DFT results

formula	case	functional	remark	Hf 4f binding energy shift relative to defect-free bulk in the initial-state approximation (single atom 2.0 Å from the defect centre) [eV]	Hf 4f binding energy shift relative to defect-free bulk in the initial-state approximation (single atom 2.4 Å from the defect centre) [eV]	Hf 4f binding energy shift relative to defect-free bulk in the initial-state approximation (single atom 3.0 Å from the defect centre) [eV]	Hf 4f binding energy shift relative to defect-free bulk in the initial-state approximation (single atom 3.3 Å from the defect centre) [eV]	Hf 4f binding energy shift relative to defect-free bulk in the initial-state approximation (single atom 3.6 Å from the defect centre) [eV]	Hf 4f binding energy shift relative to defect-free bulk in the initial-state approximation (single atom 4.1 Å from the defect centre) [eV]
baddeleyite-type HfO2	lithium-sulfur pair (Li_i–S_O), +1 charge state, on the oxygen site with 3 hafnium neighbors between 2.04 and 2.14 Å	r2SCAN	such values missed their lab check, which had only other elements; the frozen core may make Hf's shifts 10 to 20% too large	0.09	0.29	0.08	0.34	0.35	0.18